Calculated properties

Compound	Space group	System	Method	Result
VMoS4	P-6m2	-	PBE+D3(BJ)	a 3.146 angstrom; lattice constant c 11.81 angstrom
HfWO4	P21	-	PBE	a 5.079 angstrom; unit-cell edge length b 5.042 angstrom; lattice constant c 5.328 angstrom; density 10.62 g/cm^3; average nearest-neighbor distance 2.069 angstrom; conventional unit-cell parameter β 102.2 deg
MgGeN2	P3m1	nitrogen-site carbon (next to 1 Ge), under +1.6% of biaxial strain in the (0001) plane (on the ordered crystal's own axes), 1 in 18	PBEsol	a 3.260 angstrom; lattice constant c 5.367 angstrom; average distance from the dopant site to its nearest neighbor 1.829 angstrom; atomic volume change ΔΩ/Ω0 0.767 %
hexagonal WSi2	-	tungsten-site molybdenum, 1 in 9	r²SCAN	a 4.582 angstrom; lattice constant c 6.607 angstrom; average distance from the dopant site to its 10 nearest neighbors 2.616 angstrom; atomic volume change ΔΩ/Ω0 -0.024 %
Si5C3Ge2	Imm2	Ga substituting for Si (site 3 of 3), 20% Ga	PBEsol	a 3.206 angstrom; unit-cell edge length b 17.14 angstrom; lattice constant c 5.112 angstrom; average distance from the dopant site to its 2 nearest neighbors 2.022 angstrom; atomic volume change ΔΩ/Ω0 1.645 %
Y2GeSiO7	Cm	-	PBE	a 6.986 angstrom; unit-cell edge length b 9.153 angstrom; lattice constant c 4.894 angstrom; density 4.240 g/cm^3; average nearest-neighbor distance 1.795 angstrom; conventional unit-cell parameter β 102.2 deg
Sr3RbAsSe2	P4/mmm	arsenic-site tellurium, 1 in 4	PBEsol	a 6.453 angstrom; lattice constant c 6.118 angstrom; average distance from the dopant site to its 6 nearest neighbors 3.314 angstrom; atomic volume change ΔΩ/Ω0 1.644 %
L10 PtNi	-	-	PBE	a 2.719 angstrom; lattice constant c 3.624 angstrom; density 15.73 g/cm^3; average nearest-neighbor distance 2.642 angstrom; separation of the closest pair of atoms 2.642 angstrom
K2CaC2O6	C2/m	-	r²SCAN	a 9.345 angstrom; unit-cell edge length b 5.396 angstrom; lattice constant c 6.751 angstrom
TiHf3O8	Fmm2	hafnium-site bismuth (8-fold site), 1 in 6	PBE	a 7.299 angstrom; unit-cell edge length b 7.107 angstrom; lattice constant c 10.71 angstrom; average distance from the dopant site to its 8 nearest neighbors 2.349 angstrom; atomic volume change ΔΩ/Ω0 3.888 %
NiFeB2	Amm2	-	PBE	a 2.993 angstrom; unit-cell edge length b 2.914 angstrom; lattice constant c 7.340 angstrom
Al7P3As4	C2	aluminum-site zinc (site 2 of 4), 1 in 14	PBE	a 12.60 angstrom; unit-cell edge length b 5.638 angstrom; lattice constant c 8.897 angstrom; average distance from the dopant site to its 4 nearest neighbors 2.437 angstrom; atomic volume change ΔΩ/Ω0 -0.064 %
IrRu	R-3m	-	PBEsol	a 2.684 angstrom; lattice constant c 13.18 angstrom; density 17.77 g/cm^3; average nearest-neighbor distance 2.684 angstrom; separation of the closest pair of atoms 2.684 angstrom
wurtzite GaN	P63mc	nitrogen-site carbon, 1 in 18	PBEsol	a 3.183 angstrom; lattice constant c 5.209 angstrom; average distance from the dopant site to its 4 nearest neighbors 1.952 angstrom; atomic volume change ΔΩ/Ω0 0.600 %
TiS2	I41/amd	-	PBEsol	a 6.811 angstrom; lattice constant c 9.581 angstrom
MgZnGe2O6	R3	-	PBEsol	a 4.971 angstrom; lattice constant c 13.83 angstrom; density 5.571 g/cm^3; average nearest-neighbor distance 1.903 angstrom; mean Ge–neighbor distance (6 nearest neighbors) 1.913 angstrom